1. one Kr atom on free-standing graphene with a ten-atom hole (two fused rings) whose 8 rim atoms each carry one H: RPBE-D3(0) on r2SCAN+rVV10 geometries (remark: r2SCAN+rVV10 missed its lab check on the few such cases measured) energy of the physisorbed state relative to the separated adsorbate and surface -0.141 eV
2. bare InN(10$\bar{1}$0), reaction GaCl(g) → GaCl* (adsorption of a growth species), 1.61 nm² cell: HSE06-D3(BJ)//r2SCAN+rVV10 (remark: not checked against measurements) reaction energy for adsorption (negative if exothermic) -2.45 eV
3. AlMe3 adsorbed on bare anatase TiO2(001), coverage 0.78 per nm², intact: ωB97M-V//r2SCAN+rVV10 (remark: not checked against measurements; the real surface's reconstruction is left out; at best metastable, as a reacted form is lower in r2SCAN+rVV10; a bond of the surface opens) energy of adsorption from one-half of an isolated hexamethyldialuminum molecule -1.98 eV
4. AlMe2Cl adsorbed on hydroxylated α-Al2O3(0001), with 15.3 bridging OH per nm², coverage 0.73 per nm², intact: HSE06-D3//r2SCAN+rVV10 (remark: not checked against measurements) adsorption energy relative to half a free dimethylaluminum chloride molecule, [AlMe2Cl]2 -1.42 eV